{"formula": "[TiCl2(OH)(H2O)3](aq)", "case": "octahedral, doublet", "xc": "ωB97M-V/SMD//B3LYP-D4 with no outer waters", "lowest Wiberg bond order from Ti to Cl": 0.52, "highest Wiberg bond order from Ti to Cl": 0.54, "Wiberg bond order from Ti to hydroxide": 0.98, "lowest Wiberg bond order from Ti to water": 0.24, "highest Wiberg bond order from Ti to water": 0.32}